Simulation summary

gaseous Mg(OEt), name: ethoxomagnesium by binary-encounter-Bethe (BEB) theory on Hartree-Fock orbitals with an ωB97M-V threshold (remark: this method missed its lab check) => peak electron-impact total ionization cross section (TICS) 10.2 Å²
gaseous CoCp(CO)(thf), name: carbonyl(cyclopentadienyl)(tetrahydrofuran)cobalt by binary-encounter-Bethe (BEB) theory on G0W0 levels//ωB97X-D3(BJ) (remark: not checked against measurements; a ground state's spin is unsure) => ionization rate constant K_iz for Maxwellian electrons at T_e = 2 eV 1.6e-15 m³/s, ionization rate constant K_iz for Maxwellian electrons at T_e = 3 eV 8.8e-15 m³/s, ionization rate constant K_iz for Maxwellian electrons at T_e = 5 eV 4.6e-14 m³/s, ionization rate constant K_iz for Maxwellian electrons at T_e = 10 eV 2.2e-13 m³/s
reaction H2O2* → 2 OH* on Rh(111) precovered with 1.9 (MeCp) per nm², 1.57 nm² cell by optB88-vdW//rev-vdW-DF2 (remark: the same calculation in rev-vdW-DF2 missed its lab check on clean surfaces' barriers; the clean surface's value is doubtful; the clean surface's cell may differ in width) => E_TS(covered) − E_TS(clean), both relative to the gas phase -0.12 eV
TiB₂ (No. 191), N bound to the B vacancy, N next to 3 B, including the vacancy's formation, N taken from NH3 with release of H2, removed B referred to the pure element by r²SCAN+rVV10 on rescaled r²SCAN geometries (remark: not checked against measurements) => solution energy without ZPE correction 3.87 eV, dissolution energy with r2SCAN zero-point correction 3.44 eV
aqueous-phase H₂O₂/NH₃ oxidation of the Si–Si bond in a SiF₃-SiH₃ cluster representing silicon, 3 further explicit waters, etchant at 1 mol/L, its parts already together, multistep oxidation by LC-ωPBE-D3(BJ)/SMD//B3LYP-D4 (remark: this method missed its lab check; the change with temperature is unreliable; a deeper minimum may come first, from which it would be higher) => log10 of the Eyring rate constant per bond (s⁻¹) at 80 °C and 1 M preassociated etchant 4.5
a-In-Hf-O (In:Hf = 5:1) containing an H_i defect, 155-atom sample no. 5 by HSE06 + transition-state theory with r²SCAN prefactors (remark: a learned potential made the glass; the activation energy is too high, to judge by measurements on In-Ga-Zn oxides) => log D (base 10, D in cm²/s) for the +1 charge state at 100 °C -15.3, log D (base 10, D in cm²/s) for the +1 charge state at 200 °C -12.3, log D (base 10, D in cm²/s) for the +1 charge state at 300 °C -10.4, log D (base 10, D in cm²/s) for the +1 charge state at 400 °C -9.1
GaN (No. 216), in tension along [111], other stresses relaxed by DFT (r2SCAN) => length of the most stretched Ga–N bond at 0% tensile strain 1.950 Å, length of the most stretched Ga–N bond at 1% tensile strain 1.962 Å, length of the most stretched Ga–N bond at 2.5% tensile strain 1.980 Å, length of the most stretched Ga–N bond at 5% tensile strain 2.015 Å, length of the most stretched Ga–N bond at 7.5% tensile strain 2.059 Å, length of the most stretched Ga–N bond at 10% tensile strain 2.112 Å
amorphous Ga-Zn oxide (Ga:Zn = 1:5), O atom (bonded to 4 Zn at 1.96 to 2.06 Å) (the higher in coupling of 2 such), defect-free, quenched sample 5 by r²SCAN with semicore states (remark: such values missed their lab check; a learned potential made the glass) => nuclear quadrupole coupling constant C_Q of ¹⁷O 2.58 MHz